Computed values

- HgSe5Zn4 in I-4, no. 82: HSE calculated smallest direct gap 1.84 eV
- AuCaSb in P6_3mc, no. 186: r2SCAN+rVV10 net magnetic moment μ 0.0 μB/atom
- IrO5Ru in C2/m, no. 12: r2SCAN+rVV10 V/N 11 Å³/atom
- AgFe2Ge in P-3, no. 147: r²SCAN (remark: the magnetic order is undecided) largest local moment 2.67 μ_B, J_s 0.99 T, Fermi-level spin polarization magnitude 6 %, energy gain of the FM state over the most stable alternative spin configuration 2 meV per magnetic atom
- Nb2S2Se in C222_1, no. 20: optB88-vdW V/N 19 Å³/atom
- Cs3I4Tl in R-3m, no. 166, (01-15) surface: r2SCAN+rVV10 γ_surf 0.2 J m-2
- CuHKMoO5 in Pnma, no. 62: r²SCAN shear modulus 21 GPa, elastic modulus 54 GPa
- Be2Lu3Si3 in Cmcm, no. 63: GGA-PBEsol formation energy from the elements -0.6 eV atom⁻¹
- Ga2MoSe6 in P1, no. 1: r2SCAN+rVV10 largest local moment 0.13 μ_B, J_s 0.00 T, Fermi-level spin polarization magnitude 68 %, energy gain of the FM state over the most stable alternative spin configuration 20 meV per magnetic atom
- Bi2O7W in Fmm2, no. 42: r2SCAN+rVV10 ρ 8.33 g/cc, signed distance to the hull of all other phases (positive above) 68 meV/atom, E_coh per atom 4.99 eV atom⁻¹, total density of states (TDOS) at E_F 0.02 per eV per atom
- Cd6CsTe8Tl3 in P-3m1, no. 164: r2SCAN+rVV10 ρ 6.48 g/cc, signed distance to the hull of all other phases (positive above) 53 meV/atom, E_coh per atom 2.50 eV atom⁻¹
- Al2Si2Zn in C2/m, no. 12: r²SCAN V/N 17 Å³/atom
- LiFeAlH6 in P312, (10-10) surface, no spin: r²SCAN (remark: may be polar) γ_surf 0.4 J m-2
- BC2Ti3 in Cmcm, no. 63, (101) surface: r²SCAN γ_surf 2.1 J m-2
- H6Na2Si in P-3m1, no. 164: r²SCAN V/N 9 Å³/atom
- AlLa2O6Sc in P2_1/c, no. 14: HSE calculated bandgap 5.9 eV